Calculated properties

compound & symmetry & system & method & calculated largest eigenvalue gap in the neighborhood of the Fermi level [eV] & calculated HOMO-LUMO gap [eV] & expt. \\
\hline
hexagonal Gd₂O₃ & - & ruthenium incorporated on the gadolinium sublattice (Ru(Gd)), 1 out of 12 & r2SCAN & 1.542 & 0.000 & undoped Gd2O3 (bixbyite, Ia-3): band gap 5.3 eV \\
Cd1 Pb5 S6 & No. 12 & - & WC & 0.767 & 0.767 & - \\